Simulation summary

Q: What does DFT (PBEsol) give for MgVF6 (R-3) (remark: doubtful: the cells may differ in a second way, such as a distortion that only some of them made, so their differences needn't come from the stated change)?
A: The density of states within about 0.4 eV of the Fermi level is 0.510 states/eV per atom.

Q: What does DFT (PBEsol) give for a Ti-for-Cu substitution in B2 CuPd (site fraction 1/16)?
A: The density of states within about 0.4 eV of the Fermi level is 0.571 states/eV per atom.

Task: estimate the HSE06 hybrid DFT result for a Mg-for-Sc substitution in Au2RhSc (No. 123) (site fraction 1/8).
Answer: density of states within about 0.4 eV of the Fermi level 0.109 states/eV per atom

Task: estimate the HSE12 result for AuPtScMg (No. 216).
Answer: density of states within about 0.4 eV of the Fermi level 0.387 states/eV per atom